DFT results

| compound | symmetry | theory | result |
|---|---|---|---|
| LuYCu2S4 | P3m1 | DFT (r2SCAN) | ΔH_f -1.6 eV/atom |
| ordered Ta1.5Nb0.5N3 | Cmm2 | DFT (r2SCAN) | dω/dP of the highest-frequency Γ-point mode 3.42 cm⁻¹ per GPa; mode Grüneisen parameter of the highest-frequency zone-center phonon 1.53; pressure derivative of the highest Raman-active phonon frequency 3.42 cm⁻¹ per GPa; minimum Grüneisen parameter of zone-center modes above 50 cm⁻¹ 1.15; bulk modulus under hydrostatic pressure 349 GPa; highest Γ-point phonon frequency without LO–TO splitting 778 cm-1 |
| Ti2CuBe2 | P4/mbm | DFT (r2SCAN) | total magnetic moment per atom 0.0 μB/atom |
| Tl2TeS2 | Imm2 | r2SCAN+rVV10 | computed electronic band gap 0.0 eV |